antipolar Pbca-ZrO₂ with 6.25% of the host cations replaced by lanthanum and 1.56% of the oxygen sites left vacant to compensate, film constrained in plane to the (111) net of the polar phase, biaxially strained by -2%, own lowest-energy orientation, alloy modeled by one Zr₃₀La₂O₆₃ SQS
functional: r2SCAN+rVV10
Bader charge of La (average): 2.13 e
Bader charge of Zr (average): 2.68 e
Bader charge of O (average): -1.34 e